r2SCAN run on Ca2Rh3GaGe4 [P-4m2] finished: Ca-site V_zz = 1.41 ×10²¹ V/m², Ca quadrupolar asymmetry parameter η_Q = 0.28, absolute value of the nuclear quadrupole coupling constant of calcium = 1.39 MHz, highest nuclear quadrupole resonance frequency of calcium = 0.296 MHz, Ga-site V_zz = -2.00 ×10²¹ V/m², Ga quadrupolar asymmetry parameter η_Q = 0.00
r2SCAN run on TaV3C2As2 [P3m1] finished: Ta-site V_zz = 5.25 ×10²¹ V/m², Ta quadrupolar asymmetry parameter η_Q = 0.00, absolute value of the nuclear quadrupole coupling constant of tantalum = 402 MHz, highest nuclear quadrupole resonance frequency of tantalum = 86.2 MHz